With PBEsol, we obtain for the Zr-Cu-Cd compound ZrCu4Cd (F-43m, no. 216) (lattice fixed to that of ZrCu4Zn) a Poisson's ratio (Hill average) of 0.305, a longitudinal speed of sound in a polycrystal of 5.593 km/s, a transverse speed of sound in a polycrystal of 2.964 km/s and an elastic Debye temperature of 415.8 K. Calculations on BaSrScTiO6 (F-43m, no. 216) with r2SCAN yield a Poisson's ratio (Hill average) of 0.261, a longitudinal speed of sound in a polycrystal of 7.251 km/s, a transverse speed of sound in a polycrystal of 4.123 km/s and an elastic Debye temperature of 576.8 K. Calculations on auricupride (AuCu3) with rev-vdW-DF2 yield a Poisson's ratio (Hill average) of 0.354, a longitudinal speed of sound in a polycrystal of 4.215 km/s, a transverse speed of sound in a polycrystal of 2.006 km/s and an elastic Debye temperature of 284.0 K. As measured, AuCu3 (Pm-3m) has a Debye temperature of 285 K (calorimetric, ordered). Calculations on the Hf-Pt compound HfPt3 (Pm-3m, no. 221) (lattice fixed to that of CrPt3) with HSE12s yield a Poisson's ratio (Hill average) of 0.300, a longitudinal speed of sound in a polycrystal of 5.200 km/s, a transverse speed of sound in a polycrystal of 2.778 km/s and an elastic Debye temperature of 376.0 K. With r2SCAN, we obtain for the V-Rh-Pd compound V6RhPd (Pm-3, no. 200) a Poisson's ratio (Hill average) of 0.303, a longitudinal speed of sound in a polycrystal of 6.718 km/s, a transverse speed of sound in a polycrystal of 3.573 km/s and an elastic Debye temperature of 499.2 K. Calculations on Cr4AlGa (P4/nmm) with r2SCAN yield a Poisson's ratio (Hill average) of 0.265, a longitudinal speed of sound in a polycrystal of 7.210 km/s, a transverse speed of sound in a polycrystal of 4.076 km/s and an elastic Debye temperature of 584.7 K. Calculations on Sr2AuSb (strontium gold antimonide) (Fm-3m, no. 225) with PBEsol yield a Poisson's ratio (Hill average) of 0.252, a longitudinal speed of sound in a polycrystal of 3.321 km/s, a transverse speed of sound in a polycrystal of 1.911 km/s and an elastic Debye temperature of 205.2 K. With r2SCAN, we obtain for FeSi-type PdAl a Poisson's ratio (Hill average) of 0.315, a longitudinal speed of sound in a polycrystal of 5.808 km/s, a transverse speed of sound in a polycrystal of 3.021 km/s and an elastic Debye temperature of 413.8 K. Calculations on AuBiAs (P213) with HSE06 yield a Poisson's ratio (Hill average) of 0.366, a longitudinal speed of sound in a polycrystal of 3.250 km/s, a transverse speed of sound in a polycrystal of 1.493 km/s and an elastic Debye temperature of 174.1 K. Calculations on KVN2 (Fd-3m) with LDA yield a Poisson's ratio (Hill average) of 0.387, a longitudinal speed of sound in a polycrystal of 7.341 km/s, a transverse speed of sound in a polycrystal of 3.153 km/s and an elastic Debye temperature of 413.5 K. With r2SCAN, we obtain for the La-Au compound LaAu5 (F-43m, no. 216) a Poisson's ratio (Hill average) of 0.431, a longitudinal speed of sound in a polycrystal of 3.072 km/s, a transverse speed of sound in a polycrystal of 1.067 km/s and an elastic Debye temperature of 132.2 K. With r2SCAN, we obtain for pyrite-type NiP2 a Poisson's ratio (Hill average) of 0.190, a longitudinal speed of sound in a polycrystal of 8.005 km/s, a transverse speed of sound in a polycrystal of 4.950 km/s and an elastic Debye temperature of 684.5 K. With LDA, we obtain for the Li-Ti-Rh-Sn compound LiTiRhSn (F-43m, no. 216) a Poisson's ratio (Hill average) of 0.302, a longitudinal speed of sound in a polycrystal of 5.583 km/s, a transverse speed of sound in a polycrystal of 2.975 km/s and an elastic Debye temperature of 404.2 K. Calculations on rock-salt BeO with LDA yield a Poisson's ratio (Hill average) of 0.225. Experiment gives BeO (hexagonal, P63mc) a Poisson's ratio of 0.26 (ceramic, 99.5% pure). With r2SCAN, we obtain for the Cu-Ag compound Cu7Ag (Fm-3m, no. 225) a Poisson's ratio (Hill average) of 0.333, a longitudinal speed of sound in a polycrystal of 4.926 km/s, a transverse speed of sound in a polycrystal of 2.466 km/s and an elastic Debye temperature of 357.4 K. With AM05, we obtain for vacancy-ordered double perovskite Rb2SnCl6 a Poisson's ratio (Hill average) of 0.271, a longitudinal speed of sound in a polycrystal of 2.325 km/s, a transverse speed of sound in a polycrystal of 1.304 km/s and an elastic Debye temperature of 137.1 K. Calculations on Pd7Sb (palladium antimonide) (Fm-3m, no. 225) with PBEsol yield a Poisson's ratio (Hill average) of 0.393, a longitudinal speed of sound in a polycrystal of 4.603 km/s, a transverse speed of sound in a polycrystal of 1.932 km/s and an elastic Debye temperature of 262.9 K. Calculations on KRuO3 (potassium ruthenium oxide) (Pm-3m, no. 221) with SG4 yield a Poisson's ratio (Hill average) of 0.265, a longitudinal speed of sound in a polycrystal of 7.685 km/s, a transverse speed of sound in a polycrystal of 4.345 km/s and an elastic Debye temperature of 637.2 K. With r2SCAN, we obtain for the Nb-Rh-Al compound NbRh4Al (F-43m, no. 216) (lattice fixed to that of NbCo4Al) a Poisson's ratio (Hill average) of 0.369, a longitudinal speed of sound in a polycrystal of 8.421 km/s, a transverse speed of sound in a polycrystal of 3.833 km/s and an elastic Debye temperature of 563.9 K. Calculations on rock-salt AgCl (Fm-3m, no. 225) with r2SCAN yield a Poisson's ratio (Hill average) of 0.424, a longitudinal speed of sound in a polycrystal of 3.321 km/s, a transverse speed of sound in a polycrystal of 1.205 km/s and an elastic Debye temperature of 147.0 K. In the lab, AgCl (Fm-3m) shows a Poisson's ratio of 0.41 (cerargyrite), a longitudinal speed of sound of 3.132 km/s (rock salt, 293 K, Hill average of single-crystal constants, ultrasonic pulse), a transverse speed of sound of 1.194 km/s (rock salt, 295 K, Hill average of single-crystal elastic constants, ultrasonic pulse) and a Debye temperature of 180 K (calorimetric, fit at T near theta/2). Calculations on Cs2LiBiCl6 (cesium lithium bismuth chloride) (Fm-3m, no. 225) with r2SCAN yield a Poisson's ratio (Hill average) of 0.276, a longitudinal speed of sound in a polycrystal of 3.186 km/s, a transverse speed of sound in a polycrystal of 1.771 km/s and an elastic Debye temperature of 189.4 K. With r2SCAN, we obtain for the Nb-Ni-Cu compound Nb6NiCu (Pm-3, no. 200) a Poisson's ratio (Hill average) of 0.311, a longitudinal speed of sound in a polycrystal of 5.811 km/s, a transverse speed of sound in a polycrystal of 3.041 km/s and an elastic Debye temperature of 398.3 K. Calculations on La2Zr2S7 (lanthanum zirconium sulfide) (Fd-3m, no. 227) with r2SCAN yield a Poisson's ratio (Hill average) of 0.312, a longitudinal speed of sound in a polycrystal of 5.516 km/s, a transverse speed of sound in a polycrystal of 2.886 km/s and an elastic Debye temperature of 328.9 K. Calculations on the Ti-Pt compound Ti3Pt (Pm-3n, no. 223) with PBEsol yield a Poisson's ratio (Hill average) of 0.334, a longitudinal speed of sound in a polycrystal of 5.326 km/s, a transverse speed of sound in a polycrystal of 2.662 km/s and an elastic Debye temperature of 357.2 K. Calculations on BaCuZn3 (Pm-3m) (on the lattice of BaPtZn3) with r2SCAN yield a Poisson's ratio (Hill average) of 0.252, a longitudinal speed of sound in a polycrystal of 3.406 km/s, a transverse speed of sound in a polycrystal of 1.961 km/s and an elastic Debye temperature of 226.7 K. Calculations on the Sc-Co-Cu compound Sc4CoCu3 (P4/mmm, no. 123) with PBEsol yield a Poisson's ratio (Hill average) of 0.312, a longitudinal speed of sound in a polycrystal of 5.421 km/s, a transverse speed of sound in a polycrystal of 2.836 km/s and an elastic Debye temperature of 374.4 K. With HSEsol, we obtain for RaO (Fm-3m) a Poisson's ratio (Hill average) of 0.301, a longitudinal speed of sound in a polycrystal of 3.683 km/s, a transverse speed of sound in a polycrystal of 1.965 km/s and an elastic Debye temperature of 231.2 K. Calculations on LiNbRhTl (F-43m) with HSE06 yield a Poisson's ratio (Hill average) of 0.327, a longitudinal speed of sound in a polycrystal of 4.675 km/s, a transverse speed of sound in a polycrystal of 2.371 km/s and an elastic Debye temperature of 315.2 K. With PBEsol, we obtain for Cs2RbAsF6 (Fm-3m, no. 225) a Poisson's ratio (Hill average) of 0.345, a longitudinal speed of sound in a polycrystal of 3.382 km/s, a transverse speed of sound in a polycrystal of 1.644 km/s and an elastic Debye temperature of 200.3 K. With optB86b-vdW, we obtain for LiLuPtGe (lithium lutetium platinum germanide) (F-43m, no. 216) (lattice fixed to that of LiLuNiGe) a Poisson's ratio (Hill average) of 0.333, a longitudinal speed of sound in a polycrystal of 4.630 km/s, a transverse speed of sound in a polycrystal of 2.316 km/s and an elastic Debye temperature of 315.0 K. With PBEsol, we obtain for Ni4CuIn (F-43m) a Poisson's ratio (Hill average) of 0.350, a longitudinal speed of sound in a polycrystal of 5.265 km/s, a transverse speed of sound in a polycrystal of 2.526 km/s and an elastic Debye temperature of 367.2 K. With PBEsol, we obtain for Li2MoS4 (lithium molybdenum sulfide) (Fd-3m, no. 227) a Poisson's ratio (Hill average) of 0.298, a longitudinal speed of sound in a polycrystal of 4.492 km/s, a transverse speed of sound in a polycrystal of 2.410 km/s, an elastic Debye temperature of 297.9 K and a hole mass (harmonic mean over directions) of 0.538 m_e.